Calculated properties

Compound  Space group  System  Functional  Remark  Result
4H-SiC  P63mc  F on C's site next to a vacancy of C, in its lowest form at each charge  DD-r2SCAN  not checked against measurements  acceptor level (0/-1) above E<sub>v</sub> 2.43 eV; linear pressure coefficient of ε(0/-1) − E<sub>VBM</sub> -1 meV/GPa; rate of change with pressure of E<sub>C</sub> − E<sub>T</sub> for the (0/-1) level 4 meV/GPa
Si<sub>2</sub>ON<sub>2</sub>  Cmc2<sub>1</sub>, orthorhombic  Ba-for-Si substitution (Ba<sub>Si</sub>)  DFT-HSE06  the host's gap may be too narrow  acceptor level (0/-1) above E<sub>v</sub> 1.84 eV; acceptor level (0/-1) below E<sub>c</sub> 4.76 eV; double acceptor level (-1/-2) above E<sub>v</sub> 2.89 eV; double acceptor level (-1/-2) below E<sub>c</sub> 3.71 eV
monoclinic HfO<sub>2</sub>  -  S-for-O substitution (S<sub>O</sub>), on the O site with 3 Hf neighbours at a mean 2.08 Å, net spin 0 μB at charge +6 and 1 μB at charge +5, in a metastable form at charge +5  DFT-HSE06  it has rearranged away from the named sites; the same atoms are lower as another defect; one charge is never the lowest (negative U); an unsure charge correction  transition level (+6/+5) above E<sub>v</sub> 2.86 eV; transition level (+6/+5) below E<sub>c</sub> 2.86 eV
2H-MoSe<sub>2</sub>  -  Si-for-Se substitution (Si<sub>Se</sub>)  r2SCAN+rVV10 with HSE06 band edges  -  acceptor level (0/-1) above E<sub>v</sub> 0.58 eV; acceptor level (0/-1) below E<sub>c</sub> 0.81 eV
alpha-SnO  P4/nmm  Nb on Sn's site  DD-RSH-CAM + a hydrogenic model with r2SCAN's band mass  an unsure finite-size correction; less sure for a partly filled d or f shell; the host's gap may be too wide; this method missed its lab check  donor level (+1/0) above E<sub>v</sub> 0.49 eV; donor level (+1/0) below E<sub>c</sub> 0.01 eV
CdI2-type HfS<sub>2</sub>  -  Cr-for-Hf substitution (Cr<sub>Hf</sub>)  DFT-HSE06  may be too deep; less sure for a partly filled d or f shell; this method missed its lab check  acceptor level (0/-1) above E<sub>v</sub> 0.07 eV; acceptor level (0/-1) below E<sub>c</sub> 1.76 eV
wurtzite CdS  -  B-for-Cd substitution (B<sub>Cd</sub>)  DD-RSH-CAM + a hydrogenic model with r2SCAN's band mass  this method missed its lab check  donor level (+1/0) above E<sub>v</sub> 2.78 eV; donor level (+1/0) below E<sub>c</sub> 0.03 eV
Re on Mo's site in free-standing monolayer MoS2 (2H) under 2% biaxial compression  -  -  r2SCAN+rVV10 + spin-orbit coupling  such values missed their lab check  donor level (+1/0) above E<sub>v</sub> 1.32 eV; donor level (+1/0) below E<sub>c</sub> 0.61 eV; vacuum-referenced (+1/0) charge transition level -4.71 eV; acceptor level (0/-1) above E<sub>v</sub> 2.09 eV; acceptor level (0/-1) below E<sub>c</sub> -0.17 eV; vacuum-referenced (0/-1) charge transition level -3.94 eV